At the transition-state theory on rev-vdW-DF2//r2SCAN+rVV10 level, the reaction O-W(NtBu)2(NMe2)* + O3 → O-W(NtBu)2(NMeCH2-OOOH)* (oxidant's insertion; following O-H* + W(NtBu)2(NMe2)2 → O-W(NtBu)2(NMe2)* + HNMe2; the grafted W is bonded to one O of the surface) on hydroxylated α-cristobalite SiO2(101) with 4.9 single silanols per nm² (1.63 nm² slab cell) (remark: not checked against measurements; a higher saddle may lie on the way; a lower path may exist; one determinant describes ozone poorly) shows a log10 of the rate of crossing the barrier in s⁻¹ (from the gas at 1 Torr, per free site, 300 °C) of 4.3 and a log10 of the rate of crossing the barrier in s⁻¹ (from the gas at 1 Torr, per free site, 400 °C) of 4.0. According to transition-state theory on HSE06-D3(BJ)//r2SCAN+rVV10 with a CCSD(T) cluster correction, the etch step (*Ge)GeH2Cl + HF(g) → *GeH + GeH2ClF(g) (HF breaking the last Ge-Ge back bond) on (111)-oriented germanium in which every top surface atom carries one H atom (periodic slab with a lateral area of 1.25 nm²) (remark: r2SCAN+rVV10 missed its lab check on barriers) has a log10 of the rate of crossing the barrier in s⁻¹ (from the gas at 1 Torr, per free site, 25 °C) of -30.4, a log10 of the rate of crossing the barrier in s⁻¹ (from the gas at 1 Torr, per free site, 250 °C) of -16.1, a log10 of the rate of crossing the barrier in s⁻¹ (from the gas at 1 Torr, per free site, 600 °C) of -8.4, a log10 of the rate constant of crossing the barrier in s⁻¹ (from the adsorbed state, 25 °C) of -24.6 and a log10 of the rate constant of crossing the barrier in s⁻¹ (from the adsorbed state, 250 °C) of -8.9. At the transition-state theory on rev-vdW-DF2//r2SCAN+rVV10 level, the etch step Cl2(g) → Cl (held as an anion, near the surface but with no covalent bond to it) + Cl (on the site's own Si and its neighbour Ge), with the surface's Si-Ge parted (the first reaction of Cl2 near the Si-Ge back bond of (*Ge)2(*GeCl)SiCl; Ge in place of three of the site's Si neighbours) on (2×1)-reconstructed Si(100) surface with each dimer atom capped by a single Cl (periodic slab with a lateral area of 1.18 nm²) (remark: r2SCAN+rVV10 missed its lab check on barriers; another bond may react more easily) shows a log10 of the rate of crossing the barrier in s⁻¹ (from the gas at 1 Torr, per free site, 25 °C) of -2.7, a log10 of the rate of crossing the barrier in s⁻¹ (from the gas at 1 Torr, per free site, 250 °C) of -0.5, a log10 of the rate of crossing the barrier in s⁻¹ (from the gas at 1 Torr, per free site, 600 °C) of 0.8, a log10 of the rate constant of crossing the barrier in s⁻¹ (from the adsorbed state, 25 °C) of 3.8 and a log10 of the rate constant of crossing the barrier in s⁻¹ (from the adsorbed state, 250 °C) of 7.2.